Computed values

The reaction Mo(CO)6 → Mo(CO)5* + CO on amorphous SiO2 dried to 1.4 free OH per nm², with strained Si atoms exposed (1.45 nm² surface unit cell) was studied in rev-vdW-DF2//r2SCAN+rVV10 (remark: not checked against measurements; one patch of a glass that a learned potential made; the slab has a lower form), where its reaction energy with the products still adsorbed, referenced to the separated reactants equals 0.37 eV, its energy of the separated products relative to the separated reactants equals 0.67 eV and its desorption energy E_des of the gas-phase product equals 0.31 eV. Within LAK + Boltzmann transport, hcp Ru(10-10) under a thin melt-quenched Ta layer (overlayer of 26 atoms/nm², averaged over 2 samples, substrate cut with a first interlayer spacing of 0.78 Å, surface cell area 92 Å²) (remark: the same calculation in r2SCAN missed its lab check; a learned potential made the layer; so thin a layer can crystallize, which makes the result depend on the cell; the samples are probably one ordered structure) is found to have a complement of the specularity parameter, 1 - p (0 for specular scattering) of 0.462, a Δρ·d per surface, thick-film limit, averaged over current directions of 3.12 μΩ cm nm, a surface-scattering contribution to the resistivity–thickness product per surface, thick-film limit, current along [1-210] of 3.63 μΩ cm nm and a surface-scattering contribution to the resistivity–thickness product per surface, thick-film limit, current along [0001] of 2.61 μΩ cm nm. Within unimolecular rate theory on r2SCAN-D4//PBE0-D3(BJ), gaseous TaCl4 (10 Pa in a N2 background of 100 Pa) (remark: the same calculation in ωB97M-V missed its lab check on main-group rates; a ground state's spin is unsure) is found to have a log k upper limit (base 10, k in s⁻¹) for total one-step unimolecular decomposition at 100 °C of -44.3, a log k upper limit (base 10, k in s⁻¹) for total one-step unimolecular decomposition at 200 °C of -31.5, a log k upper limit (base 10, k in s⁻¹) for total one-step unimolecular decomposition at 300 °C of -23.2 and a log k upper limit (base 10, k in s⁻¹) for total one-step unimolecular decomposition at 400 °C of -17.5. the aqueous cleavage of the Ta-O bond of TaO(OH)2-OTaO(OH)2 (a cluster model of Ta2O5) by HF with H3O⁺ (3 further explicit waters, etchant at 1 mol/L, its parts already together, an alternative to the lowest path found, a path on which the metal first binds the new group) was studied in LC-ωPBE-D3(BJ)/SMD//B3LYP-D4 (remark: this method missed its lab check; the metal has fewer neighbors than in many solids, so may react far more easily than its film; the metal may hold too few waters; ωB97M-V's barriers on metals are below measured ones; forms with a further bridge, which can be much lower, were left out), where its ΔG‡(25 °C, largest rise from reactants or any earlier minimum) equals 75.9 kJ mol⁻¹. An interstitial magnesium atom in zincblende InP (charge state +2, free-carrier scattering neglected, defect concentration 1 × 10²⁰ cm⁻³) was studied in HSE06 (partly with r2SCAN force constants) + T-matrix and Boltzmann transport (remark: the same calculation in r2SCAN missed its lab check on dopants that give free carriers; the defect's scattering is probably a little low), where its lattice thermal conductivity at room temperature with a boundary scattering length of 20 nm equals 3.60 W/m-K, its lattice thermal conductivity at room temperature with a boundary scattering length of 100 nm equals 8.03 W/m-K and its lattice thermal conductivity at room temperature with a boundary scattering length of 1000 nm equals 18.3 W/m-K. [SiF4(H2O)2] in aqueous solution (oct., spin mult. 1) was studied in ωB97M-V/SMD//B3LYP-D4 with no outer waters, where its lowest Si–F Wiberg bond index equals 0.54, its maximum Si–F bond order (Wiberg) equals 0.56, its minimum Si–water Wiberg bond order equals 0.36 and its largest Wiberg index between silicon and any aqua ligand equals 0.37. Within transition-state theory on HSE06-D3(BJ)//r2SCAN+rVV10, the reaction O-H* + BuCCH → O-(BuCCH·H)* (BuCCH = 1-hexyne) on amorphous HfO2 with 6.7 OH per nm² (1.19 nm² cell, gas at 10 Pa) (remark: r2SCAN+rVV10 missed its lab check on sticking probabilities; a lower path may exist; one patch of a glass that a learned potential made) is found to have a common logarithm of the forward reaction rate coefficient (per second, from the adsorbed state) at 250 °C of -6.6. Within r2SCAN, a Zn atom (bonded to 4 O; 3.83 Å from the defect) at interstitial H (charge -1; as H on metal; nearest metals Zn at 1.7 Å, Zn at 1.7 Å, Zn at 2.4 Å, Zn at 2.5 Å and Zn at 3.0 Å) in melt-quenched amorphous InGaZnO4 (quench rate 270 K/ps) (remark: not checked against measurements; a learned potential made the glass; usually not the lowest form at this charge; without the cell's charged background, about 0.2 eV higher per unit of positive charge; with the core hole its sign may differ) is found to have an initial-state contribution to the Zn 1s binding energy shift from the average over Zn atoms in the defect-free film of -0.42 eV and an initial-state Zn 1s core-level binding energy shift relative to the same atom in the defect-free structure of -0.35 eV.